Simulation summary

r²SCAN predicts that cadmium gallate (space group P-42m) has a formation energy per atom of -1.8 eV per atom. When CdGa2O4 (Fd-3m) is measured, the formation enthalpy is -324.1 kcal/mol (298 K).
r²SCAN gives Ca₂MgSi₂Se₇ (space group P-42₁m) a formation energy per atom of -1.2 eV per atom.
MS1 predicts that Ti₂Ni₄AlGa (space group P4/mmm) (remark: doubtful: the cell isn't fully relaxed) has a formation energy per atom of -0.5 eV per atom.
PBEsol gives CaMn₂NbO₆ (space group P1) a formation energy per atom of -2.3 eV per atom.
AM05 gives RbK₄LiAs₂ (space group R-3m) (remark: doubtful: it includes the strain energy of another functional's geometry) a formation energy per atom of -0.4 eV per atom.
PET-OMat-S (machine-learned potential) predicts that ScGa₂InN₄ (space group Pmm2) has a formation energy per atom of -0.6 eV per atom.
r²SCAN predicts that zeta-dimanganese nitride (space group Pbcn) has a formation energy per atom of -0.4 eV per atom.
BEEF-vdW predicts that HfNb₂P (space group Cmcm) has a formation energy per atom of -0.8 eV per atom.
MACE-MPA-0 (machine-learned potential) gives Zr₈Nb (space group I4/mmm) a formation energy per atom of 0.1 eV per atom.
r²SCAN predicts that BaFeSbO6 (space group P312) has a formation energy per atom of -1.9 eV per atom.
r²SCAN predicts that TiWMo₂Si₂Ge₆ (space group Imm2) has a formation energy per atom of -0.1 eV per atom.
rVV10 gives Ta₂NbW₂Mo₄ (space group C2/m) (remark: doubtful: it includes the strain energy of another functional's geometry) a formation energy per atom of -0.1 eV per atom.
PET-OMat-S (machine-learned potential) predicts that LaZn₂SbAs (space group P4/nmm) has a formation energy per atom of -0.5 eV per atom.
PBEsol predicts that LaYCN2O2 (space group P3m1) has a formation energy per atom of -2.2 eV per atom.
PBEsol predicts that CuNi₂VS₄ (space group P-42m) has a formation energy per atom of -0.6 eV per atom.
SevenNet-l3i5+D3(BJ) (machine-learned potential) gives MgHgZnTe₃ (space group Imm2) a formation energy per atom of -0.4 eV per atom.